compound, symmetry, system, functional, cleaving energy [J/m²]
trigonal Hf1 Se1 Te1, #156, "2D form, 2 layers", PBE+D3(BJ), 0.45
Hf2ZrS4Se2, C2/m, "sheet, 2 layers", PET-OMAD-S+D3(BJ) (machine-learned potential), 0.72
monoclinic silicon disulfide, #14, "2D form, 3 layers", PBE+D3(BJ), 0.26
rhombohedral bismuth telluride, #166, "2D form, 2 layers", PET-OMat-S+D3(BJ) (machine-learned potential), 0.41